- aqueous conversion of [In(C5H7O2)(H2O)4]²⁺ (octahedral, singlet, ligand bound by 2 carbonyl O) to [In(C5H7O2)(H2O)5]²⁺ (capped trigonal prismatic, singlet, ligand bound by 2 carbonyl O), balanced by liquid water; ligand, in any protonation state: acetylacetonate: PBE0-D3(BJ)/SMD//B3LYP-D4 with no outer waters (remark: not checked against measurements; a structure keeps a stray imaginary mode) ΔG° at 25 °C 20.5 kJ mol⁻¹
- aqueous conversion of [La(NH2OH)(H2O)7]³⁺ (dodecahedral, singlet, ligand bound by 1 O on N, protonated at amine N) to [La(NH2OH)(H2O)7]³⁺ (square antiprismatic, singlet, ligand bound by 1 amine N, protonated at O on N), ligand, in any protonation state: hydroxylamine: PBE0-D3(BJ)/SMD//B3LYP-D4 with no outer waters (remark: not checked against measurements) ΔG° at 25 °C 12.3 kJ mol⁻¹